crystal, theory, remark, result
*CH3C(C)CHC(CH3)CHO + *O → *CH3C(C)CHC(CH3)CO + *OH on Ru(0001), harmonic transition-state theory on rev-vdW-DF2, "this method missed its lab check on barriers; a lower path, on which other bonds change too, may exist", "base-10 logarithm of the per-site forward rate constant in s⁻¹ at 200 °C and unit coverages -1.5; base-10 logarithm of the per-site forward rate constant in s⁻¹ at 300 °C and unit coverages 1.1; base-10 logarithm of the per-site forward rate constant in s⁻¹ at 400 °C and unit coverages 2.9; log₁₀(k_−1/s⁻¹), reverse step, per site with θ = 1 for each reacting adsorbate, T = 300 °C 0.8"
"PtSi(011) surface step from Si3H8* + F* to SiH3SiH2SiH2* + HF* (terminating layer Si, crystal axes b < a < c)", harmonic transition-state theory on r2SCAN+rVV10//rev-vdW-DF2, "the same calculation in rev-vdW-DF2 missed its lab check on barriers; only an estimate, as no saddle converged", "base-10 logarithm of the per-site forward rate constant in s⁻¹ at 200 °C and unit coverages -5.9; base-10 logarithm of the per-site forward rate constant in s⁻¹ at 300 °C and unit coverages -2.7; base-10 logarithm of the per-site forward rate constant in s⁻¹ at 400 °C and unit coverages -0.5; log₁₀(k_−1/s⁻¹), reverse step, per site with θ = 1 for each reacting adsorbate, T = 300 °C 4.7"
*Si3H8 → *SiH3SiH2SiH2 + *H on Mo3Si(110) (Si-terminated), harmonic transition-state theory on RPBE//rev-vdW-DF2, it probably has a faster way to split, log10(k_f/s⁻¹) at 200 °C 11.9; log10(k_f/s⁻¹) at 300 °C 12.2; log10(k_f/s⁻¹) at 400 °C 12.4; log10 of the fraction of gas-phase collisions with the surface that lead to reaction at 300 °C 0.0
surface reaction CH2OH(ads) → HCHO(ads) + H(ads) on C49-TiSi2(021) with Si termination (lattice parameters a < c < b), harmonic transition-state theory on optB88-vdW//rev-vdW-DF2, the same calculation in rev-vdW-DF2 missed its lab check on barriers, log10(k_f/s⁻¹) at 200 °C 7.4; log10(k_f/s⁻¹) at 300 °C 8.4; log10(k_f/s⁻¹) at 400 °C 9.1